{"compound": "Al4Sb3As", "space_group": "P-43m", "system": "interstitial B, an ordered alloy", "method": "DFT-HSE06", "distance from the B atom to its nearest neighbour, Al (charge +1) [Å]": 2.00, "distance from the B atom to its nearest neighbour, Al (charge 0) [Å]": 2.04, "distance from the B atom to its nearest neighbour, As (charge -1) [Å]": 1.98}